1. low-density a-InGaZnO4 model with ρ = 5.53 g·cm⁻³, O atom (bonded to 3 In and 1 Ga; 2.43 Å from the defect) at an O vacancy (charge 0; the missing O was bonded to 3 In and 1 Ga; nearest metals In at 1.5 Å, Ga at 1.8 Å, In at 2.6 Å, In at 2.7 Å and Ga at 3.2 Å): LAK on r2SCAN geometries (remark: such values missed their lab check; a learned potential made the glass; includes a lasting rearrangement of the glass) ¹⁷O QCC (C_Q) 2.24 MHz
2. wurtzite AlN (P63mc), interstitial Fe, neutral, 2 unpaired electrons, 1e20 defects/cm³: HSE06 (partly with r2SCAN force constants) + T-matrix and Boltzmann transport (remark: the same calculation in r2SCAN missed its lab check; leaves out scattering by the defect's spin or reorientation) mean phonon-defect scattering rate τ⁻¹ at 2 THz from the force-constant perturbation VK alone 0.28 ns⁻¹, mean phonon-defect scattering rate τ⁻¹ at 3 THz from the force-constant perturbation VK alone 1.7 ns⁻¹, mean phonon-defect scattering rate τ⁻¹ at 4 THz from the force-constant perturbation VK alone 6.5 ns⁻¹, mean phonon-defect scattering rate τ⁻¹ at 6 THz from the force-constant perturbation VK alone 54 ns⁻¹, mean phonon-defect scattering rate τ⁻¹ at 8 THz from the force-constant perturbation VK alone 110 ns⁻¹, mean phonon-defect scattering rate τ⁻¹ at 12 THz from the force-constant perturbation VK alone 110 ns⁻¹
3. a-Al2O3 with an OH site density of 7.2 sites/nm², MoO2Cl2 adsorbed on a full inhibitor layer of CF3COOH (bound by CF3COOH + OH* → C2O2F3* + H2O; 3.6 per nm²), surface cell area 1.11 nm², p = 10 Pa: transition-state theory on optB88-vdW//r2SCAN+rVV10 (remark: not checked against measurements; one patch of a glass that a learned potential made; the slab has a lower form; with estimated vibrations) log10 of the equilibrium fractional coverage by the intact molecule at 400 °C, ignoring reactions -7.7
4. amorphous phase of In-Ga-Zn-O with 2:1:1 cation stoichiometry, In atom (bonded to 5 O; 2.56 Å from the defect) at interstitial H (charge -1; as a hydroxyl; nearest metals In at 2.5 Å, Zn at 2.5 Å, In at 2.6 Å, In at 2.6 Å and Zn at 2.7 Å): HSE06 on r2SCAN geometries (remark: such values missed their lab check, which had only other elements; a learned potential made the glass; metals trap two of the electrons, and in HSE06 such forms are almost never as stable as charge +1) indium-115 quadrupolar coupling C_Q -120 MHz
5. gallium mononitride (GaN), gallium vacancy (VGa), μ_tot(q = +1) = 0 μB, μ_tot(q = 0) = 1 μB, q = 0 in a metastable atomic configuration: HSE06 hybrid DFT (remark: the spin is unsure; may be a broken-symmetry spin state) mass-weighted lattice relaxation ΔQ between the +1 and 0 charge states 1.91 amu^½ Å, ΔR_max between charge states +1 and 0 0.20 Å
6. single H substituting for one O in amorphous In–Ga oxide of composition In:Ga = 2:1, two H–In bonds (1.83 Å, 2.37 Å), first O neighbour of H at 2.59 Å, defect in the -1 charge state: r2SCAN meta-GGA (remark: a learned potential made the glass; this method's wavenumbers just missed their lab check) top harmonic frequency among the H vibrations 1329 cm-1, Bader charge of H -0.44 e
7. otherwise H-passivated Ge(001) 2×1 strained −3.0% in plane, reaction Cl* + H* → HCl(g) (recombinative desorption) with one atom from each of two neighbouring top atoms that aren't dimerised (GeH-Cl and GeH-H), lateral cell area of 2.41 nm²: r2SCAN+rVV10 d(Cl–H) at the TS (bond formed) 1.47 Å, transition-state interatomic distance of the Ge–H bond broken in the reaction 1.92 Å, transition-state interatomic distance of the Ge–Cl bond broken in the reaction 2.85 Å, minimum possible magnitude of the imaginary frequency at the saddle point 468 cm-1
8. gaseous phosphorus trichloride (PCl3), P atom (bonded to 3 Cl), isolated gas-phase molecule: RPBE ΔSCF on r2SCAN+rVV10 geometries P 2p3/2 ionization potential (IP, relative to vacuum, aligned to one experimental line) 139.63 eV, ΔEB(P 2p3/2) relative to P bound to 3 H in PH3(g) 2.59 eV